First-principles data

cubic RbNbF3 [No. 221] / PBE / lattice constant a 4.367 Å / density 4.693 g/cm³ / mean distance to the nearest neighbour 2.364 Å / shortest distance from F to its first shell of neighbours 2.183 Å / longest distance from F to its first shell of neighbours 2.183 Å
1T-CrS2, +2.4% uniaxial strain along [1-100], other dimensions held / LDA / density of states within about 0.2 eV of the Fermi level 0.682 states/eV per atom / mean Fermi velocity 2.643 10⁵ m/s / spin polarisation near the Fermi level 84.53 % / largest spin moment on one atom 2.211 μB
InSbTe3, sheet, +2% uniaxial strain along a shortest lattice vector / PBE+D3 (remark: doubtful) / electron affinity 4.62 eV
orthorhombic W3MoC4 [No. 38] / LAK (remark: doubtful: it includes the strain energy of another functional's geometry) / formation energy -0.12 eV per atom